First-principles data

- cadmium telluride (P3m1): PBEsol+D3(BJ) theoretical largest energy gap near the Fermi level 0.792 eV, theoretical highest occupied to lowest unoccupied eigenvalue gap 0.792 eV [measured: CdTe (zinc blende, F-43m): band gap 1.5 eV]
- Ni2Cu2Al3In (I4mm): SevenNet-0 (machine-learned potential) (remark: doubtful: it relaxed to a cell whose proportions differ from the given one's by over 8%) E_f -0.34 eV per atom
- B6AsN5 (P31m): GFN1-xTB (tight binding) harmonic mean of the directional hole effective masses 0.874 m0, modulus of rigidity (Hill average) 260.7 GPa, VRH-averaged elastic modulus E 611.9 GPa, maximum zone-centre phonon frequency ω_max of the modelled cell 1037 cm-1, E_mix (ref. BAs and BN, both P63mc) 377.1 meV per atom, polycrystalline Poisson's ratio ν (Hill average) 0.173
- NaBa2O6Cl (Fm-3m): HSE06@PBE theoretical Eg 2.83 eV